We ran r²SCAN on Zr diffusion along the Σ11 (113)[1-10] symmetric tilt grain boundary in fcc Al (remark: this method missed its lab check) and found that its ΔE$_{sub}$ of Zr relative to the most stable Zr state there is 0.00 eV and its energy of substitutional Zr paired with an Al-site vacancy, relative to the lowest-energy Zr state there is 0.62 eV.

When Zr diffusion in bulk Ir is calculated with PBEsol (remark: the same calculation in r2SCAN missed its lab check), the ΔE$_{sub}$ of Zr relative to the most stable Zr state there is 0.00 eV and the energy of substitutional Zr paired with an Ir-site vacancy, relative to the lowest-energy Zr state there is 1.74 eV.